Computed values

When the reaction Ru(Me-amd)2(CO)2(g) + 1/8 chd(g) → Ru(s) + 2 CH3NC(CH3)NCH2(g) + 2 CO(g) + 3/4 CH4(g) (Me-amd: N,N'-dimethylacetamidinate, chd: 1,3-cyclohexadiene) is calculated with ωB97M(2) with measured sublimation enthalpies (remark: the same calculation in ωB97M-V missed its lab check), the 298 K reaction enthalpy is 3.16 eV.
When the net reaction IrH(CO)4(g) + 2O2(g) = Ir(s) + 4CO2(g) + (1/2)H2(g) is calculated with ωB97M(2) with measured sublimation enthalpies (remark: the same calculation in ωB97M-V missed its lab check), the 298 K reaction enthalpy is -9.33 eV.
When the reaction MoO2I2(g) + 2 NH3(g) → Mo(s) + N2(g) + 2 H2O(g) + 2 HI(g) is calculated with ωB97M(2) with measured sublimation enthalpies (remark: the same calculation in ωB97M-V missed its lab check), the 298 K reaction enthalpy is 1.02 eV.
When the reaction 1/2 [RhCl(PF3)2]2(g) + 1/2 HCOOH(g) → Rh(s) + 2 PF3(g) + 1/2 CO2(g) + HCl(g) is calculated with CCSD(T) with measured sublimation enthalpies, the 298 K reaction enthalpy is 0.86 eV.